DFT results

When the band of the antisymmetric deformation of CH3 bonded to N (mixed with the umbrella of CH3 bonded to N; the lower in wavenumber of 2 such; one mode per cell) at the reacting site after the step Hf(NMe2)4 → Hf(NMe2)3* + NMe2* on bare Ir(111) (1.0 nm² cell) is calculated with PBEsol (remark: such values missed their lab check in r2SCAN+rVV10; the product may have lower forms), the ω_harm is 1309 cm-1.

We ran RPBE//r2SCAN+rVV10 on the reaction La(OH)2* + F* + H2O(g) → La(OH)3* + HF(g) at a top La atom (originally bonded to 9 F) on LaF3(0001) surface (1.33 nm² cell) (remark: not checked against measurements) and found that its reaction energy of the ligand's uptake is 0.79 eV.

When the S–B complex (S_O–B_Si) in alpha-quartz SiO2 in P3221, no. 154 (charge 0, spin 1/2, about C1 symmetry, nucleus: Si with 3 O at 1.61 Å and 1 S at 2.09 Å, 2.09 Å from the atom with the most spin) is calculated with PBEsol on HSE06 geometries, the ∫(ρ↑ − ρ↓) dV over the atom's Voronoi cell is 0.009 electrons.

We ran r2SCAN-D4/SMD//B3LYP-D4 on wet-chemical scission of the organosilicate low-k model compound Si(CH3)(OH)2–OSiH3 at its Si–O bond by two molecules of HF in aqueous medium (3 further explicit waters, etchant at 1 mol/L, its parts already together, associative path) (remark: this method missed its lab check) and found that its Gibbs free energy of the reactant complex relative to the separated reactants at 25 °C is 14.5 kJ mol⁻¹.

When oxygen interstitial close to the amorphous Al2O3/amorphous SiO2 interface (5.5 Å into the amorphous SiO2 from interface 1, bonded to 2 Si at charge +1, bonded to 2 Si at charge -2) is calculated with HSE06 (remark: one site in one model; the defect moves or rebonds away from this site; not converged with the cell's size; this method missed its lab check), the trap energy E_T − E_V for the +1/0 transition, with respect to the a-Al2O3 valence band is 0.67 eV, the energy from the +1/0 transition level up to the amorphous Al2O3 CBM is 4.77 eV, the trap energy E_T − E_V for the +1/0 transition, with respect to the a-SiO2 valence band is 1.18 eV and the energy from the +1/0 transition level up to the amorphous SiO2 CBM is 6.29 eV.

When Zn at an interstitial site (Zn_i) in monoclinic Ga2O3 (charge +2, no free-carrier scattering, 1e20 defects/cm³, axes b < c < a) is calculated with PBEsol (partly with r2SCAN force constants) + T-matrix and Boltzmann transport (remark: the same calculation in r2SCAN missed its lab check on dopants that give free carriers; the defect's scattering is probably a little low), the lattice thermal conductivity along the a axis at 300 K is 9.47 W m-1 K-1, the κ_L along b at 300 K is 14.7 W m-1 K-1 and the phonon thermal conductivity normal to the (001) plane at 300 K is 12.6 W m-1 K-1.

We ran HSE06 on r2SCAN geometries on an O atom (bonded to 2 In and 2 Ga; 3.09 Å from the defect) at an O vacancy with one H 3.1 Å away (charge -1; as H on metal; the missing O was bonded to 2 Ga and 1 Zn; the metals nearest to the vacant site are In at 1.8 Å, Zn at 2.1 Å, Ga at 2.7 Å, In at 3.0 Å and Ga at 3.1 Å) in amorphous In-Ga-Zn oxide (In:Ga:Zn = 1:1:2) (remark: such values missed their lab check; a learned potential made the glass; it may ionize in a larger cell; metals trap two of the electrons, and in HSE06 such forms are almost never as stable as charge +1) and found that its electric quadrupole coupling constant C_Q of the O-17 nucleus is 1.65 MHz.

We ran RPBE//rev-vdW-DF2 on the reaction Ti(N(CH3)2)2Cl* → Ti(N(CH3)2)2* + Cl* on Si/Ti-terminated C54-TiSi2(131) (axes a < b < c) (remark: this method puts whole depositions too far uphill) and found that its reaction energy with each species adsorbed separately is -0.01 eV.

We ran LDA on Li-Ga co-doped wurtzite ZnO with 25% Li and 25% Ga on the cation sites (stress-free, one quasi-random Zn24Li12Ga12O48 cell, uniform polarization reversal through the layered hexagonal structure) (remark: the same calculation in r2SCAN+rVV10 missed its lab check; real films switch at far lower fields) and found that its ideal coercive field from the steepest point of the switching energy profile, forward is 13.8 MV/cm and its intrinsic coercive field for backward switching, from the steepest slope of the energy path is 13.0 MV/cm.

When a Sn-vacancy complex (V_C–Sn_C) in cubic diamond (C) (charge -1, spin 1/2, about C2h symmetry, nucleus: C with 4 C at 1.51 to 1.55 Å, 1.51 Å from the atom with the most spin, mean of 4 alike) is calculated with r2SCAN on HSE06 geometries (remark: in a test radical the isotropic part was over 25% off the all-electron value), the isotropic ¹³C hyperfine coupling constant is -7.58 MHz and the anisotropic ¹³C HFC A_aniso (A∥ = A_iso + 2A_aniso) is 0.51 MHz.

We ran r2SCAN on SiGe (F-43m) with Mg replacing 1.56% of the Ge atoms (3.7×10²⁰ cm⁻³) (ordered alloy, periodic array of neutral dopants, at the undoped r2SCAN lattice, no spin-orbit coupling) (remark: not checked against measurements; its carriers are neither clearly free nor bound) and found that its magnetic moment per dopant atom is 1.28 Bohr magnetons, its Mg magnetic moment is 0.04 Bohr magnetons and its local magnetic moment on the neighbors of Mg is 0.24 Bohr magnetons.

We ran r2SCAN on an O atom (bonded to 2 In, 1 Ga and 1 Zn; 2.55 Å from the defect) at an O vacancy (charge +2; the missing O was bonded to 4 In; nearest metals In at 2.0 Å, In at 2.6 Å, In at 2.6 Å, In at 2.7 Å and In at 3.6 Å) in amorphous mixed oxide of indium, gallium and zinc in the atomic proportions 4:1:1 (remark: not checked against measurements; a learned potential made the glass; includes a lasting rearrangement of the glass; without the cell's charged background, about 0.2 eV higher per unit of positive charge; with the core hole its sign may differ) and found that its O 1s binding energy shift in the initial-state approximation, relative to the O mean in the pristine film is 0.80 eV and its initial-state O 1s core-level shift (CLS) from the same atom's binding energy in the pristine structure is 0.00 eV.

We ran PBEsol on HSE06 geometries on Au on Si's site next to Sn on Si's site in diamond cubic Si in Fd-3m (charge +1, spin 1, about C3v symmetry, nucleus: Si with 3 Si at 2.34 to 2.36 Å and 1 Au at 2.42 Å, 2.42 Å from the atom with the most spin, mean of 3 alike) (remark: the ground state is unsure) and found that its ∫(ρ↑ − ρ↓) dV over the atom's Voronoi cell is 0.192 electrons.

We ran RPBE on r2SCAN geometries on Li diffusing interstitially in ZrB2 (zirconium boride) in P6/mmm, no. 191 (remark: not checked against measurements) and found that its migration energy in the (001) plane is 0.97 eV and its 3D migration barrier is 1.82 eV.

We ran ωB97X-D3(BJ) on the transition state of the gas-phase ligand exchange TaI5 + SiCl4 → TaClI4 + SiCl3I (singlet path) and found that its absolute value of the imaginary frequency is 61 cm-1 and its Hirshfeld charge of the first reactant fragment is 0.10 e.

We ran RPBE on r2SCAN geometries on W substituting for Si (W_Si) in RhSi (rhodium silicide) in Pnma, no. 62 (remark: not checked against measurements) and found that its solution energy of W relative to bulk W and bulk Si is 3.40 eV.

When bixbyite-type Y2O3(111) prehydroxylated with 3.1 OH/nm² in bridge sites, after uptake of 2.1 HCl/nm² (1.94 nm² cell) is calculated with r2SCAN+rVV10 (remark: a rebuilt layer, which a real surface needn't reach), the back-bond scission count per cell is 3.

We ran ωB97M-V//ωB97X-D3(BJ) on gaseous MoCl5(NiPr2) (name: pentachloro(diisopropylamido)molybdenum) and found that its molybdenum 4d content of the orbital containing the added electron in the relaxed negative ion is 65 %, its chlorine 3p content of the orbital containing the added electron in the relaxed negative ion is 29 % and its rms radius of the added electron's orbital at the anion equilibrium geometry is 1.7 Å.

When the S–Ca complex (S_O–Ca_Hf) in monoclinic HfO2 in P21/c, no. 14 (charge +1, spin 1/2, on the O site with 3 Hf at a mean 2.08 Å, about C1 symmetry, nucleus: Ca with 6 O at 2.15 to 2.42 Å and 1 S at 2.68 Å, part of the defect, 2.68 Å from the atom with the most spin) is calculated with PBEsol on HSE06 geometries (remark: this charge is never the stable one), the C_Q(⁴³Ca) is -3.18 MHz and the ∫(ρ↑ − ρ↓) dV over the atom's Voronoi cell is 0.023 electrons.

We ran PBE0-D3(BJ)/SMD//B3LYP-D4 on the aqueous cleavage of the Si-O bond of SiF-O at a corner of the prism Si6O9, on the edge between its two triangles, whose other corners bear H (a cluster model of SiO2) by acid hydrolysis with H3O⁺ (3 further explicit waters, etchant at 1 mol/L, associative path) (remark: this method missed its lab check; in ωB97M-V/SMD it lies below a neighboring minimum, so is no barrier from that side; probably too high, as the hydronium must stay beside the bond) and found that its Gibbs free energy of TS3 (H transfer) relative to the separated reactants at 25 °C is 99.2 kJ mol⁻¹.

We ran r2SCAN on a Zn atom (neighbours O at 1.80, 1.86 and 2.05 Å; nearest metal Zn at 3.01 Å; 2.32 Å from the defect) at an O vacancy (charge +2; the missing O was bonded to 1 In and 3 Zn; nearest metals Zn at 2.3 Å, Zn at 2.3 Å, Zn at 2.5 Å, In at 2.5 Å and Zn at 3.1 Å) in non-crystalline In-Zn oxide of metal composition In:Zn = 1:3 (remark: not checked against measurements; a learned potential made the glass; includes a lasting rearrangement of the glass; without the cell's charged background, about 0.2 eV higher per unit of positive charge; with the core hole its sign may differ) and found that its Zn 1s binding energy shift in the initial-state approximation, relative to the Zn mean in the pristine film is 0.84 eV and its initial-state Zn 1s core-level shift (CLS) from the same atom's binding energy in the pristine structure is 0.97 eV.

We ran HSE06 on r2SCAN geometries on an O atom (bonded to 4 In; 2.86 Å from the defect) at an O vacancy holding one H (charge -1; as H on metal; the missing O was bonded to 4 In; nearest metals In at 2.0 Å, In at 2.4 Å, Zn at 2.6 Å, In at 2.8 Å and In at 2.8 Å) in amorphous mixed oxide of indium, gallium and zinc in the atomic proportions 10:1:1 (remark: such values missed their lab check; a learned potential made the glass; it may ionize in a larger cell; metals trap two of the electrons, and in HSE06 such forms are almost never as stable as charge +1; includes a lasting rearrangement of the glass) and found that its electric quadrupole coupling constant C_Q of the O-17 nucleus is -4.20 MHz.

When Br at an interstitial site (Br_i) in hexagonal La2O3 in P-3m1, no. 164 (in the lowest form on its migration path) is calculated with PBEsol (remark: not checked against measurements), the lowest eigenvalue of the elastic dipole tensor in charge state -1, with the Fermi level at the VBM (positive for lattice expansion) is 25.4 eV, the middle of the three eigenvalues of the elastic dipole P, charge state q = -1, Fermi level pinned at the VBM, P > 0 for expansion is 26.8 eV and the elastic dipole tensor, max. principal value (q = -1, E_F at VBM, > 0 for expansion) is 33.0 eV.

When the removal of one surface atom as SiF3(g) on HF/4H-SiC(11-20) at 11.2 HF nm⁻², from the clean surface (1.07 nm² cell) is calculated with rev-vdW-DF2//r2SCAN+rVV10 (remark: not checked against measurements; a rebuilt layer, which a real surface needn't reach; an upper bound), the removal energy of the most easily removed site found, with surface species providing any ligands is 4.16 eV.

When vacancy-assisted Re migration in Ti2N (titanium nitride) in P42/mnm, no. 136 (on Ti's site, paired with a vacancy of Ti) is calculated with r2SCAN (remark: not checked against measurements), the impurity–vacancy binding energy (positive if attractive) is 0.37 eV.

We ran ωB97M-V/C-PCM//B3LYP-D4 on Si–O bond cleavage in SiF3-OSi(OH)3 (a cluster model of SiO2) by H3PO4 in aqueous solution (no further explicit waters, etchant at 1 mol/L, associative path) (remark: this method missed its lab check; in ωB97M-V/SMD it lies below a neighboring minimum, so is no barrier from that side) and found that its ΔG‡(TS2, H transfer) measured from the separated reactants at 25 °C is 44.1 kJ mol⁻¹.

We ran RPBE//rev-vdW-DF2 on AlHCl* dissociation to AlH* + Cl* on the (110) face of Al-terminated D0₂₃ (ZrAl3-type) ZrAl3 (remark: this method puts whole depositions too far uphill) and found that its reaction energy with each species adsorbed separately is 0.04 eV.

When (111) cleavage through a layer of substitutional Ag on Rh sites in Rh in Fm-3m, no. 225 (4.0 Ag per nm² or 1 per 4 primitive cells of the plane, neutral cell, cut between atomic planes 2.19 Å apart) is calculated with r2SCAN (remark: r2SCAN probably overstates the clean faces' magnetism), the decohesion energy without relaxation at a separation of 0.25 Å beyond the equilibrium interplanar spacing is 0.387 J/m^2, the decohesion energy without relaxation at a separation of 0.45 Å beyond the equilibrium interplanar spacing is 0.959 J/m^2, the decohesion energy without relaxation at a separation of 0.65 Å beyond the equilibrium interplanar spacing is 1.546 J/m^2, the decohesion energy without relaxation at a separation of 0.9 Å beyond the equilibrium interplanar spacing is 2.194 J/m^2, the decohesion energy without relaxation at a separation of 1.4 Å beyond the equilibrium interplanar spacing is 3.102 J/m^2 and the decohesion energy without relaxation at a separation of 2.2 Å beyond the equilibrium interplanar spacing is 3.754 J/m^2.

When a surface Ga atom (bonded to 3 As, and to N of the adsorbate; 0.6 Å below the adsorbate-free surface's top heavy atom) beside intact adsorbed NH3 on bare In0.5Ga0.5As(110) (coverage 0.69 per nm²) is calculated with HSE06 ΔSCF on r2SCAN+rVV10 geometries (remark: its lab check passed, but had no case like this; the alloy is an ordered stand-in), the Ga 2p3/2 BE shift from the substrate signal is 0.04 eV.

We ran HSE06 on the Ta–Cl complex (Ta_Zr–Cl_O) in monoclinic ZrO2 (charge +1, spin 1/2, on the O site with 3 Zr at a mean 2.09 Å, about C1 symmetry, nucleus: Zr with 7 O at 2.05 to 2.26 Å, 3.49 Å from the atom with the most spin) (remark: not checked against measurements) and found that its ⁹¹Zr quadrupole coupling constant C_Q is -22.1 MHz and its electric field gradient asymmetry parameter is 0.49.

When the Y–Y complex (Y_Al–Y_Al) in AlN (aluminum nitride) (charge -1, spin 1/2, about Cs symmetry, nucleus: Al with 4 N at 1.79 to 1.92 Å, 3.28 Å from the atom with the most spin) is calculated with r2SCAN on HSE06 geometries, the ∫(ρ↑ − ρ↓) dV over the atom's Voronoi cell is 0.004 electrons.

When Ge substituting for P (Ge_P) in InP (indium phosphide) (charge 0, spin 1/2, about C1 symmetry, nucleus: P with 4 In at 2.56 to 2.59 Å, 4.11 Å from the atom with the most spin) is calculated with PBEsol on HSE06 geometries (remark: sensitive to the k-mesh; the isotropic part lacks core polarization; in a test radical the isotropic part was over 25% off the all-electron value), the isotropic ³¹P hyperfine coupling constant is 30.8 MHz and the axial hyperfine parameter b of phosphorus-31 (with A∥ = a + 2b) is 21.6 MHz.